First-principles data

AlRhZr in Pnma was studied in r2SCAN meta-GGA, where its real dielectric function ε_1(633 nm) equals 1.5 and its absorptive part ε_2 of the complex permittivity for 633 nm light equals 22.
Within r2SCAN meta-GGA, CuRhLaCa in Amm2 is found to have a real dielectric function ε_1(633 nm) of -0.13 and an absorptive part ε_2 of the complex permittivity for 633 nm light of 17.
Ga3ZnMg2 in Fmmm was studied in r2SCAN meta-GGA, where its real dielectric function ε_1(633 nm) equals -15 and its absorptive part ε_2 of the complex permittivity for 633 nm light equals 46.
Zn2Cu2Hf in Pmmn was studied in r2SCAN meta-GGA, where its real dielectric function ε_1(633 nm) equals -7.5 and its absorptive part ε_2 of the complex permittivity for 633 nm light equals 12.
Within r2SCAN meta-GGA, PdMg11Sr in C2/m is found to have a real dielectric function ε_1(633 nm) of -19 and an absorptive part ε_2 of the complex permittivity for 633 nm light of 14.
Ga3RhCa2 in R-3m was studied in r2SCAN meta-GGA, where its real dielectric function ε_1(633 nm) equals -6.9 and its absorptive part ε_2 of the complex permittivity for 633 nm light equals 12.
SbAs3 in R3m was studied in r2SCAN+rVV10, where its real dielectric function ε_1(633 nm) equals 8.0 and its absorptive part ε_2 of the complex permittivity for 633 nm light equals 31.
AlZn4Cu4 in I4/mmm was studied in r2SCAN meta-GGA, where its real dielectric function ε_1(633 nm) equals -17 and its absorptive part ε_2 of the complex permittivity for 633 nm light equals 22.
SrNiRhAs2 in I-4m2 was studied in r2SCAN meta-GGA, where its real dielectric function ε_1(633 nm) equals -0.76 and its absorptive part ε_2 of the complex permittivity for 633 nm light equals 8.8.
CaLiGe in Pnma was studied in r2SCAN meta-GGA, where its real dielectric function ε_1(633 nm) equals 2.0 and its absorptive part ε_2 of the complex permittivity for 633 nm light equals 5.2.
Within r2SCAN+rVV10, 1T-NiTe2 is found to have a real dielectric function ε_1(633 nm) of -14 and an absorptive part ε_2 of the complex permittivity for 633 nm light of 24.
Zn4Pd2Ca in P4_2/mnm was studied in r2SCAN meta-GGA, where its real dielectric function ε_1(633 nm) equals -6.8 and its absorptive part ε_2 of the complex permittivity for 633 nm light equals 15.